{"formula": "reaction TiF* + H* → Ti* + HF* on Al-terminated γ-TiAl(110)", "xc": "rev-vdW-DF2", "remark": "this method puts whole depositions too far uphill", "reaction energy (each species adsorbed separately) [eV]": 2.52}
{"formula": "clean Mo(110)", "case": "reaction [C6H5N]H* + Mo(NtBu)2(NMe2)2 → [C6H5N]Mo(NtBu)2(NMe2)* + HNMe2 (Mo(NtBu)2(NMe2)2 = bis(tert-butylimido)bis(dimethylamido)molybdenum) at a full inhibitor layer of aniline (bound by aniline → C6H6N* + ½ H2; 2.6 per nm²), 1.54 nm² cell, gas at 10 Pa", "xc": "transition-state theory on r²SCAN+rVV10", "remark": "not checked against measurements; from a constrained structure, not a true saddle; with estimated vibrations", "log10 of the net rate per site in s⁻¹, ignoring competing reactions (150 °C)": -13.3, "log10 of the net rate per site in s⁻¹, ignoring competing reactions (250 °C)": -12.0, "log10 of the net rate per site in s⁻¹, ignoring competing reactions (350 °C)": -11.0}
{"formula": "alpha-quartz SiO2", "sg": "P3221", "case": "Ge on Si's site next to N on O's site, charge +1, C1 symmetry, atom: the defect's N, with 1 Si and 1 Ge as neighbours", "xc": "PBEsol at r²SCAN's lattice", "single-atom (Einstein) wavenumber (stiffest axis, with all other atoms held) [cm-1]": 812}
{"formula": "gas-phase dissociation Mo(OEt)⁺ → Mo + OEt⁺ (rearranged)", "xc": "ωB97M-V//ωB97X-D3(BJ)", "remark": "not checked against measurements", "dissociation energy at 0 K [eV]": 2.26}
{"formula": "a-InGaZnO4 (6.9 OH/nm²)", "case": "surface Ga atom (bonded to 3 O, and to N of the adsorbate; 1.0 Å below the adsorbate-free surface's top heavy atom) beside the adsorbed product of the step O-H* + Ti(NMe2)4 → O-Ti(NMe2)3* + HNMe2, coverage 0.86 per nm²", "xc": "PBEsol ΔSCF on r²SCAN+rVV10 geometries", "remark": "its lab check passed, but had no case like this; one small patch, and a learned potential made the glass; the surface is metastable, as it has a lower form; its calibration, in a metal, may not carry over; the product may have lower forms", "core-level Ga 2p3/2 binding energy (from the vacuum level of the adsorbate-free surface, calibrated to one measured line) [eV]": 1121.68}
{"formula": "aqueous-phase Si–C scission by HF in the Si(OH)3-CH2SiH3 cluster model of SiC or SiCO", "case": "1 further explicit water, etchant at 1 mol/L, an alternative to the lowest path found, direct path with no adduct", "xc": "PBE0-D3(BJ)/SMD//B3LYP-D4", "remark": "this method missed its lab check", "Gibbs energy barrier at 25 °C (largest rise from the reactants or any minimum reached first) [kJ/mol]": 177.3}
{"formula": "HfO2 (hafnium oxide)", "sg": "Pca21", "case": "Ta substituting for Hf (Ta_Hf), net spin 1 μB at charge -4 and 0 μB at charge -5", "xc": "HSE06 + one-dimensional multiphonon theory", "remark": "an unsure charge correction; the repulsion is overstated; such values missed their lab check badly, and real capture can be far faster", "direct multiphonon capture cross-section at 300 K (electron capture at charge -4) [cm²]": 7e-23, "direct multiphonon capture cross-section at 450 K (electron capture at charge -4) [cm²]": 7.3e-22, "direct multiphonon capture coefficient at 300 K (electron capture at charge -4) [cm³/s]": 5.9e-16, "activation energy of the capture cross-section near 300 K (electron capture at charge -4) [eV]": 0.16}
{"formula": "fluorosilicate glass (SiOF) with 7% F (modelled as Si36F8O68)", "case": "reaction Si-F + HF → Si-F + HF of one molecule with one Si-F bond, lowest found in a search over such bonds", "xc": "r²SCAN+rVV10", "remark": "this method missed its lab check on reaction energies; the glass is a bond-switching model; an exchange, so it measures only a rearrangement of the glass", "reaction energy (from the free gas and the empty glass, with the by-product removed to the gas, negative if favourable) [eV]": 0.00}
{"formula": "a-Si3N4 with 4.3 NH2/nm² and 4.3 NH/nm²", "case": "reaction PhCOOH → C7H5O2* + H* (by O-H scission, opening one of the surface's Si-N bonds; PhCOOH = benzoic acid), 1.16 nm² cell", "xc": "r²SCAN+rVV10", "remark": "not checked against measurements; its edge-sharing tetrahedra may be unusually reactive; one patch of a glass that a learned potential made; the slab has a lower form", "reaction energy (from the separated reactants to the adsorbed products) [eV]": -1.40}
{"formula": "O-covered Ru(10-10) at a coverage of 17.4 O atoms/nm², starting from the clean surface", "case": "reaction O(g) → O(surface), 0.92 nm² cell", "xc": "rev-vdW-DF2//r²SCAN+rVV10", "remark": "r2SCAN+rVV10 missed its lab check; a rebuilt layer, which a real surface needn't reach; r2SCAN+rVV10's magnetism here may be an artefact", "mean reaction energy (from zero up to this coverage) [eV]": -5.17}
{"formula": "free-standing (100)-cut slab of Pbca TiO2 (brookite) containing 8 layers of metal atoms", "case": "indexed on a 9.2 × 5.4 × 5.1 Å cell, bare", "xc": "HSE06 on r²SCAN+rVV10 geometries", "remark": "not checked against measurements; the k-mesh can miss a band edge", "electron affinity (from the bulk band edge, mean of both faces) [eV]": 4.89}
{"formula": "gas-phase dissociative ionization e⁻ + SiMe3(vinyl) → SiMe2(vinyl)⁺ + CH3 + 2 e⁻", "xc": "B2GP-PLYP-D3(BJ)//ωB97X-D3(BJ)", "remark": "not checked against measurements", "thermochemical threshold energy at 0 K [eV]": 9.85}
{"formula": "S-covered Ir(111) at a coverage of 7.9 S atoms/nm², starting from the clean surface", "case": "0.76 nm² cell", "xc": "r²SCAN+rVV10", "remark": "from a provisional projection", "mean S-Ir ICOHP (added S bonded to 3 Ir, in an fcc hollow) [eV]": -3.32, "mean S-Ir bond order ICOBI (added S bonded to 3 Ir, in an fcc hollow)": 0.52}
{"formula": "NiAl (nickel monoaluminide)", "sg": "Pm-3m", "case": "(6 -1 1) face, unreconstructed, vicinal to Al-ended (100), second lowest-energy edge termination in PBEsol at midway chemical potentials, whose least coordinated atom is Al with 6 neighbours, stoichiometric", "xc": "r²SCAN+rVV10 on rescaled PBEsol geometries", "remark": "not checked against measurements", "work function [eV]": 4.02}
{"formula": "BHF* on Rh(111)", "xc": "optB88-vdW//rev-vdW-DF2", "remark": "the same calculation in rev-vdW-DF2 missed its lab check; some starts fell apart, so it may be short-lived", "formation energy (against BH3(g), HF(g) and H2(g)) [eV]": -2.23}
{"formula": "dissociation of aqueous [Cd(C6H5N3)(H2O)5]²⁺ into [Cd(C6H4N3)(H2O)5]⁺ and H⁺", "case": "ligand, in any protonation state: benzotriazole", "xc": "PBE0-D3(BJ)/SMD//B3LYP-D4 with 12 explicit outer waters", "remark": "the same calculation in ωB97M-V/SMD missed its lab check; the method's mean absolute error on like measurements is 2.2 log units", "pKa at 25 °C": 5.7}
{"formula": "dissociation of adsorbed SiO into adsorbed O and Si on W(110)", "xc": "optB88-vdW//rev-vdW-DF2", "remark": "not checked against measurements", "reaction energy (each species adsorbed separately) [eV]": -1.01}
{"formula": "hydroxylated α-Al2O3(0001) (15.3 bridging OH/nm²)", "case": "B atom (in B2H5; bonded to 4 H and B) of the adsorbed product of the step O-H* + B2H6 → O-B2H5* + H2, coverage 0.73 per nm²", "xc": "PBEsol ΔSCF on r²SCAN+rVV10 geometries", "remark": "its lab check passed, but had no case like this; the product may have lower forms", "core-level B 1s binding energy (from the vacuum level of the adsorbate-free surface, calibrated to one measured line) [eV]": 194.13}
{"formula": "gas-phase reaction Ru(mmp)2 → Ru(mmp) + mmp", "case": "mmp: 1-methoxy-2-methyl-2-propoxo", "xc": "a collision-limit estimate on PBE0-D3(BJ)", "remark": "not checked against measurements", "log10 of an upper bound on the high-pressure rate constant in s⁻¹ (200 °C)": -24.4, "log10 of an upper bound on the high-pressure rate constant in s⁻¹ (300 °C)": -16.3, "log10 of an upper bound on the high-pressure rate constant in s⁻¹ (400 °C)": -10.6}
{"formula": "GaAs (gallium arsenide)", "sg": "F-43m", "case": "Y_Ga at the (111) extrinsic stacking fault, charge 0", "xc": "r²SCAN (VASP)", "Bader charge of Y (on the site nearest the fault plane) [e]": 1.8, "shortest Y-As distance (on the site nearest the fault plane) [Å]": 2.716, "displacement of Y off its site (on the site nearest the fault plane) [Å]": 0.16, "Bader charge of Y (far from the fault) [e]": 1.8, "shortest Y-As distance (far from the fault) [Å]": 2.714, "displacement of Y off its site (far from the fault) [Å]": 0.01}
{"formula": "anatase TiO2 with 2 In for Ti and 1 O vacancy in 8 formula units", "case": "lowest arrangement found, stress-free, space group P1, the ideal anatase cell's axes a ≤ b, single domain at 0 K and fixed strain", "xc": "GGA-PBEsol", "remark": "the same calculation in r2SCAN+rVV10 missed its lab check; the anatase cell is probably only metastable; the anatase cell is partly reconstructed", "permittivity between fields of ±1 MV/cm (along b)": 26.1, "polarization induced by 1 MV/cm (along b, in the stiffer sense) [μC/cm²]": 2.18, "energy density stored at 1 MV/cm (along b, in the stiffer sense) [J/cm³]": 1.07, "polarization induced by 1 MV/cm (along b, in the softer sense) [μC/cm²]": 2.26, "energy density stored at 1 MV/cm (along b, in the softer sense) [J/cm³]": 1.13}
{"formula": "initially bare Cu(111), after adsorbing 13.7 Cl per nm²", "case": "0.66 nm² cell", "xc": "r²SCAN+rVV10", "remark": "a rebuilt layer, which a real surface needn't reach; from a provisional projection", "mean ICOHP of the intact back bonds to Cu before the modification (surface Cu bonded to 1 Cl of the added atoms) [eV]": -0.84, "mean ICOHP of the intact back bonds to Cu after the modification (surface Cu bonded to 1 Cl of the added atoms) [eV]": -0.83}
{"formula": "amorphous In-Ga-Zn oxide (In:Ga:Zn = 2:3:1)", "case": "O atom (bonded to 3 Ga; 3.72 Å from the defect) at interstitial H (charge -1; as H on metal; nearest metals Ga at 1.6 Å, In at 2.2 Å, Ga at 3.0 Å, Zn at 3.0 Å and Ga at 3.3 Å)", "xc": "r2SCAN meta-GGA", "remark": "such values missed their lab check; a learned potential made the glass; usually not the lowest form at this charge; includes a lasting rearrangement of the glass", "quadrupole coupling C_Q of ¹⁷O [MHz]": 5.43, "field-gradient asymmetry η": 0.11}
{"formula": "Al0.75Sc0.25N with 4.17% cation-site Y doping in the layered-hexagonal (h-BN-type) phase, layers held planar", "case": "stress-free, one quasi-random Al34Sc12Y2N48 cell", "xc": "HSE06 on r²SCAN+rVV10 geometries", "remark": "not checked against measurements", "highest filled level relative to the wurtzite phase's (aligned at the anions) [eV]": 1.31, "lowest empty level relative to the wurtzite phase's (aligned at the anions) [eV]": -0.42}